DFT results

At the MACE-MPA-0 (machine-learned potential) level, Co10NiCu [P3m1] ((0001) biaxial strain, ε = -0.8%) shows a cell volume per atom of 10.8 Å^3/atom.
At the MACE-MPA-0+D3(BJ) (machine-learned potential) level, ScB2AlN4 [P-42m] shows a cell volume per atom of 8.8 Å^3/atom.